Calculated properties

Formula  Symmetry  System  Theory  Remark  Defect formation energy [eV]
ceria (CeO2)  Fm-3m  neutral N interstitial, 24-atom cell, O-rich  DFT-PBEsol  -  4.72
CaAuBi  Cmc21  neutral Au vacancy, 24-atom cell, from the pure elements  optB88-vdW  doubtful: it includes the strain energy of another functional's geometry  0.28
Ga7PdY2  #99  neutral missing Ga atom (site 1 of 5), 30-atom supercell, referenced to the pure elements  PET-MAD-S 1.6 (machine-learned potential)  -  0.91
Sc3Se  #62  neutral interstitial Sc, supercell size: 32 atoms, chemical potential limit: Se-rich  DFT-r2SCAN  -  3.81
Hf2CuZn6  P-3m1  neutral Zn vacancy, 27-atom cell, from the pure elements  DFT-r2SCAN  -  1.05
AuCa2Pd  #123  neutral interstitial H, 32-atom supercell, referenced to the pure elements  DFT-PBEsol  -  -0.45
La3Pd  #63  neutral missing La atom (15-fold site), supercell size: 24 atoms, chemical potential limit: Pd-rich  DFT-HSE06  doubtful: it includes the strain energy of another functional's geometry  1.40
Al4Ga3P7  #146  neutral interstitial Al, 28-atom supercell, referenced to the pure elements  DFT-r2SCAN  -  4.46
SnSi13  I-4m2  neutral Si interstitial, 28-atom cell, Sn-rich  DFT-HSE06  doubtful: it includes the strain energy of another functional's geometry  3.73
Fe6NiPt5  #71  neutral missing Fe atom (next to 4 Fe, 2 Ni and 6 Pt), 36-atom supercell, referenced to the pure elements  MACE-MPA-0 (machine-learned potential)  -  1.44
C5MoNbW3  #156  neutral missing Mo atom, 40-atom supercell, referenced to the pure elements  PET-MAD-S 1.6 (machine-learned potential)  -  5.72
GeS5Sr4  #79  neutral missing Ge atom, 40-atom supercell, referenced to the pure elements  DFT-PBEsol  -  1.70
BaHf2O6Pb  #38  neutral missing O atom (2-fold site), 30-atom supercell, referenced to the pure elements  DFT-r2SCAN  -  5.56
RuIr2Co  I-4m2  neutral Ru vacancy, 32-atom cell, from the pure elements  DFT-HSE06  doubtful: it includes the strain energy of another functional's geometry  -6.64
GeSSe7Sn3  #156  neutral missing Sn atom (site 1 of 3), 48-atom supercell, referenced to the pure elements  DFT (LDA)  -  2.15
Ir3Sc2Sn2  #160  neutral Sn-on-Ir antisite (site 2 of 3), 28-atom supercell, referenced to the pure elements  MS2  doubtful: it includes the strain energy of another functional's geometry  2.26